## tetragonal SrCaTiO4 in I4mm
r2SCAN results
electron mass (in the ab plane): 0.44 m_e

## Li2EuHfF8 in I-4
r2SCAN results
electron mass (in the ab plane): 28 m_e